Computed values

| formula | symmetry | case | functional | lowest ω<sub>opt</sub>(Γ) (< 0 if imaginary) [cm^-1] |
|---|---|---|---|---|
| Ba<sub>2</sub>GaTaO<sub>6</sub> | Fm-3m | - | PBEsol | 126.1 |
| Sc<sub>2</sub>PdGa<sub>2</sub> | P4/mbm | - | PBEsol | 80.74 |
| LiTaSe<sub>3</sub> | R3c | - | PBEsol | 44.27 |
| Ti<sub>6</sub>Al<sub>2</sub>O | Fm-3m | - | PBEsol | 170.9 |
| Ca<sub>3</sub>Ag<sub>2</sub>Ga | P4/mmm | - | HSE06 | 61.47 |
| Pb<sub>3</sub>SSe<sub>2</sub> | P-3m1 | +1.5% isotropic strain within the (0001) plane | PBEsol | 36.68 |
| Sc<sub>3</sub>VIr<sub>4</sub> | R-3m | - | SevenNet-0 (machine-learned potential) | 46.78 |
| HfNb<sub>5</sub>WN<sub>7</sub> | I4mm | - | MACE-MPA-0 (machine-learned potential) | 49.03 |
| CuPt-ordered Ga<sub>2</sub>PAs | R3m | at 0.5 gigapascals | CHGNet 0.3.0 (machine-learned potential) | 49.89 |
| CaSiSe<sub>3</sub> | Pm-3m | - | MACE-MPA-0 (machine-learned potential) | -143.5 |
| Y<sub>3</sub>CoGaS<sub>7</sub> | P6<sub>3</sub> | - | SevenNet-0 (machine-learned potential) | 54.23 |
| RhPt<sub>3</sub>Cu<sub>2</sub>Al<sub>3</sub> | Pmm2 | - | MACE-MPA-0 (machine-learned potential) | -147.4 |